Simulation summary

At the r²SCAN level, an O atom (bonded to 1 In and 2 Ga; 3.05 Å from the defect) at interstitial H (charge +1; as a hydroxyl; nearest metals Ga at 2.3 Å, Zn at 2.5 Å, Zn at 2.7 Å, In at 2.8 Å and In at 3.5 Å) in a-InGaZnO4 (cooling rate 270 K/ps) (remark: not checked against measurements; a learned potential made the glass; includes a lasting rearrangement of the glass; without the cell's charged background, about 0.2 eV higher per unit of positive charge; with the core hole its sign may differ) shows an initial-state contribution to the O 1s binding energy shift from the average over O atoms in the defect-free film of 0.30 eV and an initial-state O 1s core-level shift (CLS) from the same atom's binding energy in the pristine structure of 0.01 eV.